DFT results

compound & system & functional & remark & initial-state O 1s binding-energy shift (relative to its element's mean in the defect-free film) [eV] & initial-state O 1s binding-energy shift (relative to the same atom without the defect) [eV] \\
\hline
amorphous InGaZnO$_{4}$ with a low mass density of 4.75 g cm⁻³ & O atom (bonded to 1 In and 2 Zn; 3.71 Å from the defect) at an O vacancy holding two H (charge 0; as two H on metals; the missing O was bonded to 2 In, 1 Ga and 1 Zn; nearest metals Zn at 2.0 Å, Ga at 2.4 Å, In at 2.5 Å, In at 2.5 Å and Ga at 3.3 Å) & r²SCAN & not checked against measurements; a learned potential made the glass; with the core hole its sign may differ & -0.44 & 0.14 \\